Computed values

formula & symmetry & method & result \\
\hline
NaLiIn2Cl4 & P1 & r²SCAN+rVV10 & nearest neighbours (Li–Cl) 2.36 Å; nearest neighbours (Na–Cl) 2.63 Å; nearest neighbours (In–Cl) 2.78 Å \\
Ti-Ni-Ga compound Ti2Ni2Ga & P4/mbm & r2SCAN & nearest neighbours (Ni–Ni) 2.43 Å; nearest neighbours (Ti–Ni) 2.44 Å; nearest neighbours (Ni–Ga) 2.64 Å \\
FrTlAs & P-1 & r²SCAN+rVV10 & nearest neighbours (As–As) 2.46 Å; nearest neighbours (Tl–As) 2.94 Å; nearest neighbours (Fr–As) 3.59 Å \\
Mg-Zn-Al compound Mg2Zn2Al & P4/mbm & r2SCAN & nearest neighbours (Zn–Zn) 2.48 Å; nearest neighbours (Zn–Al) 2.58 Å; nearest neighbours (Mg–Zn) 2.78 Å \\